First-principles data

[r²SCAN+rVV10 shifted to the HSE06 gap] C10H14LiN5O3 [P-1]: static index of refraction (electronic only) = 1.61, optical permittivity ε_opt = 2.59, real part of the complex refractive index at 589 nm = 1.63, long-wavelength Δn = 0.228, birefringence at 589 nm = 0.248, νd = 37
[r²SCAN+rVV10 shifted to the HSE06 gap] CePI [C2/m]: static index of refraction (electronic only) = 2.82, optical permittivity ε_opt = 7.97, real part of the complex refractive index at 589 nm = 3.30, long-wavelength Δn = 0.312, birefringence at 589 nm = 1.060, photon energy at which the direct absorption coefficient reaches 1 μm⁻¹ = 1.26 eV
[r²SCAN+U+rVV10 shifted to the HSE06 gap] C4H10CoKN2O7 [P2/c]: static index of refraction (electronic only) = 1.61, optical permittivity ε_opt = 2.60, real part of the complex refractive index at 589 nm = 1.64, long-wavelength Δn = 0.108, birefringence at 589 nm = 0.122, νd = 40
[r²SCAN shifted to the HSE06 gap] AlAm2TaO6 [I4/m]: static index of refraction (electronic only) = 2.86, optical permittivity ε_opt = 8.16, real part of the complex refractive index at 589 nm = 3.09, long-wavelength Δn = 0.078, birefringence at 589 nm = 0.209, photon energy at which the direct absorption coefficient reaches 1 μm⁻¹ = 1.31 eV
[r²SCAN+rVV10 shifted to the HSE06 gap] Rb6HCl5 [C2/m]: static index of refraction (electronic only) = 1.56, optical permittivity ε_opt = 2.42, real part of the complex refractive index at 589 nm = 1.58, long-wavelength Δn = 0.000, birefringence at 589 nm = 0.000, νd = 38
[r²SCAN+rVV10 shifted to the HSE06 gap] KTl2Br4 [P2/m]: static index of refraction (electronic only) = 2.15, optical permittivity ε_opt = 4.62, real part of the complex refractive index at 589 nm = 2.20, long-wavelength Δn = 0.151, birefringence at 589 nm = 0.185, photon energy at which the direct absorption coefficient reaches 1 μm⁻¹ = 0.84 eV
[r²SCAN shifted to the HSE06 gap] CsKTcF6 [P-31c]: static index of refraction (electronic only) = 1.43, optical permittivity ε_opt = 2.06, real part of the complex refractive index at 589 nm = 1.44, long-wavelength Δn = 0.009, birefringence at 589 nm = 0.010, νd = 62
[r²SCAN+rVV10 shifted to the HSE06 gap] Rb(NH3)2Br [C2/c]: static index of refraction (electronic only) = 1.59, optical permittivity ε_opt = 2.53, real part of the complex refractive index at 589 nm = 1.61, long-wavelength Δn = 0.025, birefringence at 589 nm = 0.027, νd = 44